Computed values

When monoclinic HfNbTi2C4 (space group Cm, No. 8) is calculated with SevenNet-0 (machine-learned potential), the E_f is -0.8 eV atom⁻¹.
When Hf3MoRu2 (space group P4/mmm) is calculated with optB88-vdW (remark: doubtful: it includes the strain energy of another functional's geometry), the E_f is -0.6 eV atom⁻¹.
When Sc3GaAlN5 (space group Imm2) is calculated with r2SCAN+D3(BJ)-ATM, the E_f is -1.6 eV atom⁻¹.
When monoclinic InAl3AsSb3 (space group Cm, No. 8) is calculated with optPBE-vdW (remark: doubtful: it includes the strain energy of another functional's geometry), the E_f is -0.2 eV atom⁻¹.
When trigonal CrMo3C2N2 (space group P3m1, No. 156) is calculated with r2SCAN+rVV10 (remark: doubtful: it includes the strain energy of another functional's geometry), the E_f is -0.3 eV atom⁻¹.
We ran HSE on triclinic In3Ga3NP4As (space group P1, No. 1) and found that its E_f is -0.3 eV atom⁻¹.
When monoclinic Au3Ag4 (space group C2/m, No. 12) is calculated with r²SCAN, the E_f is 0.0 eV atom⁻¹.
We ran DFT-LDA on orthorhombic Pb3S2Se (space group Immm, No. 71) (remark: doubtful: it includes the strain energy of another functional's geometry) and found that its E_f is -0.6 eV atom⁻¹.
When cotunnite-type CaH2 (space group Pnma, No. 62) is calculated with r²SCAN, the E_f is -0.7 eV atom⁻¹. Experiment gives it a formation enthalpy of -189 kJ/mol (298.15 K).
We ran SCAN+rVV10 on monoclinic Cd5S2Se2Te (space group Cm, No. 8) (remark: doubtful: it includes the strain energy of another functional's geometry) and found that its E_f is -0.7 eV atom⁻¹.
We ran DFT-LDA on orthorhombic Ni6In2Sn3Sb (space group Pmm2, No. 25) and found that its E_f is -0.3 eV atom⁻¹.
When PdZn3 (space group I4/mmm) is calculated with optB88-vdW (remark: doubtful: it includes the strain energy of another functional's geometry), the E_f is -0.3 eV atom⁻¹.